Crystal, Symmetry, Method, N(E) within ~0.4 eV of E_F [states/eV per atom], Modulus of rigidity (Hill average) [GPa], Modulus of elasticity (Hill average) [GPa], Elastic tensor component C11 [GPa], Elastic tensor component C12 [GPa], Elastic tensor component C13 [GPa]
TiTaCo2Al4, P4mm, PBEsol, 0.696, 80.02, 201.7, 225.2, 117.1, 88.90